formula  symmetry  system  functional  result
Sc6Pd5Sn  Cmmm  119Sn Mössbauer spectrum  r²SCAN  Sn isomer shift relative to CaSnO$_3$ or SnO$_2$ 1.85 mm/s; Mössbauer quadrupole splitting of tin -0.16 mm/s; V$_{zz}$ at the Sn nucleus 1.92 ×10²¹ V/m²; electric field gradient asymmetry η at the tin nucleus 0.03
Ag3 Au4 Sn1  I4/mmm  119Sn Mössbauer parameters  r²SCAN  Sn isomer shift relative to CaSnO$_3$ or SnO$_2$ 2.17 mm/s; Mössbauer quadrupole splitting of tin -0.22 mm/s; V$_{zz}$ at the Sn nucleus 2.62 ×10²¹ V/m²; electric field gradient asymmetry η at the tin nucleus 0.00
Ga3 Sc4 Sn1  Pmm2  119Sn Mössbauer parameters  r²SCAN  Sn isomer shift relative to CaSnO$_3$ or SnO$_2$ 1.80 mm/s; Mössbauer quadrupole splitting of tin 0.74 mm/s; V$_{zz}$ at the Sn nucleus -8.97 ×10²¹ V/m²; electric field gradient asymmetry η at the tin nucleus 0.08
Bi3 K3 Sn1 Te8  R$\bar{3}$m  119Sn Mössbauer parameters  r2SCAN+rVV10  Sn isomer shift relative to CaSnO$_3$ or SnO$_2$ 1.67 mm/s; Mössbauer quadrupole splitting of tin -0.02 mm/s; V$_{zz}$ at the Sn nucleus 0.186 ×10²¹ V/m²; electric field gradient asymmetry η at the tin nucleus 0.00
Ag8 Sn1 Zn2  C2/m  119Sn Mössbauer parameters  r²SCAN  Sn isomer shift relative to CaSnO$_3$ or SnO$_2$ 2.01 mm/s; Mössbauer quadrupole splitting of tin -0.71 mm/s; V$_{zz}$ at the Sn nucleus 8.60 ×10²¹ V/m²; electric field gradient asymmetry η at the tin nucleus 0.12
Se5 Sn1 Te1 Tl2  Cmc2$_1$  119Sn Mössbauer parameters  r2SCAN+rVV10  Sn isomer shift relative to CaSnO$_3$ or SnO$_2$ 1.64 mm/s; Mössbauer quadrupole splitting of tin 0.75 mm/s; V$_{zz}$ at the Sn nucleus -8.76 ×10²¹ V/m²; electric field gradient asymmetry η at the tin nucleus 0.44
Ir2 Si1 Sn1  Pmmn  119Sn Mössbauer parameters  r²SCAN  Sn isomer shift relative to CaSnO$_3$ or SnO$_2$ 1.61 mm/s; Mössbauer quadrupole splitting of tin -0.79 mm/s; V$_{zz}$ at the Sn nucleus 8.33 ×10²¹ V/m²; electric field gradient asymmetry η at the tin nucleus 0.96
Ba2SnBiP  P21/m  119Sn Mössbauer spectrum  r2SCAN+rVV10  Sn isomer shift relative to CaSnO$_3$ or SnO$_2$ 2.27 mm/s; Mössbauer quadrupole splitting of tin 1.17 mm/s; V$_{zz}$ at the Sn nucleus -13.5 ×10²¹ V/m²; electric field gradient asymmetry η at the tin nucleus 0.54
Br6 Ge1 Li2 Sn1  R3  119Sn Mössbauer parameters  r2SCAN+rVV10  Sn isomer shift relative to CaSnO$_3$ or SnO$_2$ 3.92 mm/s; Mössbauer quadrupole splitting of tin 0.66 mm/s; V$_{zz}$ at the Sn nucleus -7.99 ×10²¹ V/m²; electric field gradient asymmetry η at the tin nucleus 0.00
Rh5 Sc2 Si2 Sn1  P4/mbm  119Sn Mössbauer parameters  r²SCAN  Sn isomer shift relative to CaSnO$_3$ or SnO$_2$ 1.45 mm/s; Mössbauer quadrupole splitting of tin -0.18 mm/s; V$_{zz}$ at the Sn nucleus 2.14 ×10²¹ V/m²; electric field gradient asymmetry η at the tin nucleus 0.00
calcium orthostannate  P4$_2$/ncm  119Sn Mössbauer parameters  r²SCAN  Sn isomer shift relative to CaSnO$_3$ or SnO$_2$ 0.09 mm/s; Mössbauer quadrupole splitting of tin 0.75 mm/s; V$_{zz}$ at the Sn nucleus -8.64 ×10²¹ V/m²; electric field gradient asymmetry η at the tin nucleus 0.52
Ba1 Cl6 Sn2  C2/m  119Sn Mössbauer parameters  r2SCAN+rVV10  Sn isomer shift relative to CaSnO$_3$ or SnO$_2$ 3.73 mm/s; Mössbauer quadrupole splitting of tin 1.16 mm/s; V$_{zz}$ at the Sn nucleus -14.0 ×10²¹ V/m²; electric field gradient asymmetry η at the tin nucleus 0.03
Ni5SnS  P4/mmm  119Sn Mössbauer spectrum  r²SCAN  Sn isomer shift relative to CaSnO$_3$ or SnO$_2$ 1.25 mm/s; Mössbauer quadrupole splitting of tin 0.09 mm/s; V$_{zz}$ at the Sn nucleus -1.14 ×10²¹ V/m²; electric field gradient asymmetry η at the tin nucleus 0.00
Nb4 Sn1 Ta1  C2/m  119Sn Mössbauer parameters  r²SCAN  Sn isomer shift relative to CaSnO$_3$ or SnO$_2$ 1.48 mm/s; Mössbauer quadrupole splitting of tin 0.52 mm/s; V$_{zz}$ at the Sn nucleus -6.25 ×10²¹ V/m²; electric field gradient asymmetry η at the tin nucleus 0.06
Cu4 Sn12 Sr1  Im$\bar{3}$  119Sn Mössbauer parameters  r²SCAN  Sn isomer shift relative to CaSnO$_3$ or SnO$_2$ 2.32 mm/s; Mössbauer quadrupole splitting of tin -0.74 mm/s; V$_{zz}$ at the Sn nucleus 8.84 ×10²¹ V/m²; electric field gradient asymmetry η at the tin nucleus 0.24
K2 S6 Sn1 Y2  C2/m  119Sn Mössbauer parameters  r2SCAN+rVV10  Sn isomer shift relative to CaSnO$_3$ or SnO$_2$ 1.06 mm/s; Mössbauer quadrupole splitting of tin 0.29 mm/s; V$_{zz}$ at the Sn nucleus -3.42 ×10²¹ V/m²; electric field gradient asymmetry η at the tin nucleus 0.28
Ca5Ga2Al3Sn  P-6m2  119Sn Mössbauer spectrum  r²SCAN  Sn isomer shift relative to CaSnO$_3$ or SnO$_2$ 1.90 mm/s; Mössbauer quadrupole splitting of tin -0.19 mm/s; V$_{zz}$ at the Sn nucleus 2.27 ×10²¹ V/m²; electric field gradient asymmetry η at the tin nucleus 0.00
TiTaSn4  I4/mcm  119Sn Mössbauer spectrum  r²SCAN  Sn isomer shift relative to CaSnO$_3$ or SnO$_2$ 2.05 mm/s; Mössbauer quadrupole splitting of tin 1.94 mm/s; V$_{zz}$ at the Sn nucleus -22.8 ×10²¹ V/m²; electric field gradient asymmetry η at the tin nucleus 0.41
SnMo5O8  P21/c  119Sn Mössbauer spectrum  r²SCAN  Sn isomer shift relative to CaSnO$_3$ or SnO$_2$ 3.69 mm/s; Mössbauer quadrupole splitting of tin 1.81 mm/s; V$_{zz}$ at the Sn nucleus -21.6 ×10²¹ V/m²; electric field gradient asymmetry η at the tin nucleus 0.22
Sc5 Si2 Sn1  I4/mcm  119Sn Mössbauer parameters  r²SCAN  Sn isomer shift relative to CaSnO$_3$ or SnO$_2$ 1.69 mm/s; Mössbauer quadrupole splitting of tin -0.17 mm/s; V$_{zz}$ at the Sn nucleus 2.08 ×10²¹ V/m²; electric field gradient asymmetry η at the tin nucleus 0.00
Rh1 Sn1 Tc1 Ti1  F$\bar{4}$3m  119Sn Mössbauer parameters  r²SCAN  Sn isomer shift relative to CaSnO$_3$ or SnO$_2$ 1.24 mm/s; Mössbauer quadrupole splitting of tin 0.00 mm/s
Ca2 Ga3 Ni4 Sn1  P$\bar{4}$m2  119Sn Mössbauer parameters  r²SCAN  Sn isomer shift relative to CaSnO$_3$ or SnO$_2$ 1.71 mm/s; Mössbauer quadrupole splitting of tin 0.77 mm/s; V$_{zz}$ at the Sn nucleus -9.33 ×10²¹ V/m²; electric field gradient asymmetry η at the tin nucleus 0.00
Cu2 Sn1 Te2  C2/c  119Sn Mössbauer parameters  r2SCAN+rVV10  Sn isomer shift relative to CaSnO$_3$ or SnO$_2$ 3.44 mm/s; Mössbauer quadrupole splitting of tin 0.57 mm/s; V$_{zz}$ at the Sn nucleus -6.61 ×10²¹ V/m²; electric field gradient asymmetry η at the tin nucleus 0.44
Ir1 Sn1 Y3  Cmcm  119Sn Mössbauer parameters  r²SCAN  Sn isomer shift relative to CaSnO$_3$ or SnO$_2$ 1.91 mm/s; Mössbauer quadrupole splitting of tin 1.45 mm/s; V$_{zz}$ at the Sn nucleus -16.8 ×10²¹ V/m²; electric field gradient asymmetry η at the tin nucleus 0.49
Bi1 Co1 La1 Sn2  P4/mmm  119Sn Mössbauer parameters  r2SCAN+rVV10  Sn isomer shift relative to CaSnO$_3$ or SnO$_2$ 2.34 mm/s; Mössbauer quadrupole splitting of tin 3.57 mm/s; V$_{zz}$ at the Sn nucleus -41.0 ×10²¹ V/m²; electric field gradient asymmetry η at the tin nucleus 0.55
Ni9AlSn2  P4/mmm  119Sn Mössbauer spectrum  r²SCAN  Sn isomer shift relative to CaSnO$_3$ or SnO$_2$ 1.42 mm/s; Mössbauer quadrupole splitting of tin -0.14 mm/s; V$_{zz}$ at the Sn nucleus 1.70 ×10²¹ V/m²; electric field gradient asymmetry η at the tin nucleus 0.00
Br1 H1 O1 Sn1  C2/m  119Sn Mössbauer parameters  r2SCAN+rVV10  Sn isomer shift relative to CaSnO$_3$ or SnO$_2$ 3.77 mm/s; Mössbauer quadrupole splitting of tin 1.30 mm/s; V$_{zz}$ at the Sn nucleus -15.6 ×10²¹ V/m²; electric field gradient asymmetry η at the tin nucleus 0.22
Ge1 Ir2 Sn1  Pmmn  119Sn Mössbauer parameters  r²SCAN  Sn isomer shift relative to CaSnO$_3$ or SnO$_2$ 1.57 mm/s; Mössbauer quadrupole splitting of tin -0.75 mm/s; V$_{zz}$ at the Sn nucleus 7.90 ×10²¹ V/m²; electric field gradient asymmetry η at the tin nucleus 0.95
monoclinic CsSnCl3  P21/c  119Sn Mössbauer spectrum  r2SCAN+rVV10  Sn isomer shift relative to CaSnO$_3$ or SnO$_2$ 3.53 mm/s; Mössbauer quadrupole splitting of tin 1.36 mm/s; V$_{zz}$ at the Sn nucleus -16.3 ×10²¹ V/m²; electric field gradient asymmetry η at the tin nucleus 0.15
Mg1 Nd2 O6 Sn1  P2$_1$/c  119Sn Mössbauer parameters  r²SCAN  Sn isomer shift relative to CaSnO$_3$ or SnO$_2$ 0.13 mm/s; Mössbauer quadrupole splitting of tin 0.18 mm/s; V$_{zz}$ at the Sn nucleus -2.04 ×10²¹ V/m²; electric field gradient asymmetry η at the tin nucleus 0.69
In4 Se7 Sn1  Pc  119Sn Mössbauer parameters  r2SCAN+rVV10  Sn isomer shift relative to CaSnO$_3$ or SnO$_2$ 3.43 mm/s; Mössbauer quadrupole splitting of tin 1.10 mm/s; V$_{zz}$ at the Sn nucleus -12.7 ×10²¹ V/m²; electric field gradient asymmetry η at the tin nucleus 0.50
Cu2 Mg1 Sn1 Te4  I$\bar{4}$  119Sn Mössbauer parameters  r2SCAN+rVV10  Sn isomer shift relative to CaSnO$_3$ or SnO$_2$ 2.07 mm/s; Mössbauer quadrupole splitting of tin -0.02 mm/s; V$_{zz}$ at the Sn nucleus 0.28 ×10²¹ V/m²; electric field gradient asymmetry η at the tin nucleus 0.00